First-principles data

[r²SCAN] double perovskite Ba₂ScSbO₆, ε_biax = +2.25% in the (001) plane, all other strains zero: mean nearest-neighbour (NN) spacing = 2.212 Å, smallest first-neighbour distance of oxygen = 2.004 Å, longest O–neighbour distance in the first coordination sphere = 2.174 Å